According to LDA, a (001)-oriented rock-salt MgO/CaO superlattice (3 and 1 cation planes in turn, stress-free, space group P4/mmm, pseudocubic axes a ≤ b, single domain at 0 K and fixed strain) (remark: not checked against measurements; r2SCAN+rVV10 misses the rise in permittivity seen in real (Be,Mg)O films) has a permittivity between fields of ±1 MV/cm (normal to the layers) of 13.7, a polarization induced by 1 MV/cm (normal to the layers) of 1.12 μC/cm² and an energy density stored at 1 MV/cm (normal to the layers) of 0.56 J/cm³.

According to PBEsol + transition-state theory with r2SCAN vibrations, Rh_Si-V_Si pair in RhSi (space group Pnma) (remark: the same calculation in r2SCAN missed its lab check on diffusion in compounds; a lower path may exist) has a log10 of the defect's own diffusion coefficient in cm²/s at 300 °C (along b) of -11.0.

At the HSE06 level, interstitial H in wurtzite AlN (space group P63mc) (net spin 0 μB at charge +1 and 1 μB at charge 0, in a metastable form at charge +1) (remark: one charge is never the lowest (negative U); such energies were too low in their lab check) shows a vertical photoionization energy (electron release from charge 0) of 5.20 eV and a vertical emission energy if radiative (hole capture at charge 0) of 0.40 eV.

At the r2SCAN on r2SCAN+rVV10 geometries level, a surface Ti atom (bonded to 8 Si, and to F of the adsorbate; 0.1 Å above the adsorbate-free surface's top heavy atom) beside intact adsorbed MoF6 on clean (001) face of TiSi₂ in the C54 structure (coverage = 0.64/nm2) (remark: the thin slab distorts; the surface is metastable, as it has a lower form; partly dissociated, with a bond stretched by over 18%; at best metastable, as a reacted form is lower; a bond of the surface opens) shows a Bader charge of Ti (ground state) of 1.41 e and a Bader charge of Ti (with the core hole, counting its charge) of 1.01 e.

According to a collision-limit estimate on ωB97M(2)//PBE0-D3(BJ), the gas-phase reaction GeCl4 → GeCl3 + Cl (remark: not checked against measurements) has a log10 of an upper bound on the high-pressure rate constant in s⁻¹ (200 °C) of -23.5, a log10 of an upper bound on the high-pressure rate constant in s⁻¹ (300 °C) of -16.3 and a log10 of an upper bound on the high-pressure rate constant in s⁻¹ (400 °C) of -11.3.

According to binary-encounter-Bethe (BEB) theory on Hartree-Fock orbitals with an ωB97M-V threshold, gaseous TeBr4 (name: tellurium tetrabromide) (remark: not checked against measurements) has a total electron-impact ionization cross section at 10 eV of 0.103 Å², a total electron-impact ionization cross section at 12 eV of 1.00 Å², a total electron-impact ionization cross section at 15 eV of 4.06 Å², a total electron-impact ionization cross section at 20 eV of 9.31 Å², a total electron-impact ionization cross section at 30 eV of 15.4 Å² and a total electron-impact ionization cross section at 50 eV of 19.5 Å².

At the ωB97M-V/SMD//B3LYP-D4 level, the fourth transition state in the aqueous cleavage of the Si-N bond of Si(NHSiH3)F2-NHSiH3 (a cluster model of silicon nitride) by HF2⁻ (3 further explicit waters, etchant at 1 mol/L, associative path; at this point: Si-N breaks) shows a Si-N Wiberg bond order (bond to the leaving group) of 0.07, an intrinsic atomic orbital charge on the central Si of 1.98 e and an intrinsic atomic orbital charge on the leaving N of -1.00 e.

At the GGA-PBEsol level, the band of the antisymmetric stretch of H bonded to two Si (one mode per cell) at the reacting site after the step SiH3* → SiH* + H2(g) (at two bonded surface atoms (Si-SiH3 and Si-H)) on (110)-oriented silicon with hydrogen surface termination outside the reaction site (computational cell 1.3 nm² in area) (remark: the product may have lower forms) shows a harmonic wavenumber of 1555 cm-1.

According to r2SCAN + a Boltzmann size-effect model, LiPt7 (space group Fm-3m) (averaged over orientations, single crystal with fully diffuse surfaces) (remark: not checked against measurements; its bulk resistivity comes from a calculation that missed its lab check) has a square-wire resistivity at 295 K (5 nm wide) of 22.4 μΩ cm, a square-wire resistivity at 295 K (10 nm wide) of 16.6 μΩ cm, a square-wire resistivity at 295 K (20 nm wide) of 13.7 μΩ cm and a square-wire resistivity at 295 K (50 nm wide) of 12.1 μΩ cm.

At the LC-ωPBE-D3(BJ)/SMD//B3LYP-D4 level, the aqueous cleavage of the Si-O bond of SiF3-OAs(OH)2 (a cluster model of arsenic-doped oxide) by HF (3 further explicit waters, etchant at 1 mol/L, associative path) (remark: this method missed its lab check; in ωB97M-V/SMD it lies below a neighboring minimum, so is no barrier from that side) shows a Gibbs energy of the third transition state relative to the separated reactants (H transfer, 25 °C) of 1.1 kJ/mol and a Gibbs energy of the fourth transition state relative to the separated reactants (H transfer, 25 °C) of 3.1 kJ/mol.

At the GGA-PBEsol level, ruthenium replacing boron (Ru_B) in BN (space group F-43m) (net charge +1 e) (remark: from a small supercell, whose images affect the defect strongly) shows an on-site force constant of Ru (in any direction) of 36.2 eV/Å².

According to ωB97M(2)//PBE0-D3(BJ), gaseous [V(OEt)4]2 (remark: a ground state's spin is unsure) has an energy of the broken-symmetry singlet relative to the triplet of 0.3 kJ/mol.

At the PBEsol + Kubo-Greenwood level, random vacancies on the C sublattice of TaC (space group Fm-3m) (concentration 24% on the carbon sublattice, 12.0 per 100 sites overall, frozen ions, orientationally averaged) (remark: not checked against measurements) shows a residual resistivity of 147 μΩ cm and a residual resistivity per defect concentration of 12 μΩ cm per % of sites.

At the PBEsol + Boltzmann transport with a constant relaxation time level, Ca₆Ag₁₆N (space group Im-3m) (cell and coordinates from the r²SCAN meta-GGA) (remark: the same calculation in r2SCAN missed its lab check on Hall coefficients for a constant mean free path; the mean Hall coefficient's sign depends on the scattering that is assumed) shows an ordinary weak-field Hall coefficient at 295 K (negative if electron-like) of -2.56 ×10⁻¹⁰ m³/C.

According to RPBE on rescaled rev-vdW-DF2 geometries, O in place of one Cu atom 2.1 Å below the Cu(111) surface (O relaxes off the site) (remark: the same calculation in rev-vdW-DF2 missed its lab check on pure metals) has a substitution energy (O taken from gaseous H2O minus H2, Cu returned to solid Cu) of 2.84 eV and a segregation energy (from the like site 4.1 Å deep, negative if this site is favored) of -0.05 eV.

At the transition-state theory on optB88-vdW//r2SCAN+rVV10 level, the reaction O-[C3H9Si]* + Zr(NMe2)4 → O-Zr(NMe2)3* + [C3H9Si]NMe2 (Zr(NMe2)4 = tetrakis(dimethylamido)zirconium) at a full inhibitor layer of (dimethylamino)trimethylsilane (bound by SiMe3(NMe2) + H* → SiC3H9* + C2H7N; 3.0 per nm²) on hydroxylated m-ZrO₂(-111) with 4.5 bridging OH/nm² (surface cell area 1.33 nm², p = 10 Pa) (remark: not checked against measurements; a higher saddle may lie on the way; from a constrained structure, not a true saddle; with estimated vibrations) shows a log10 of the rate constant of the reaction from the adsorbed state in s⁻¹ (250 °C) of -28.9.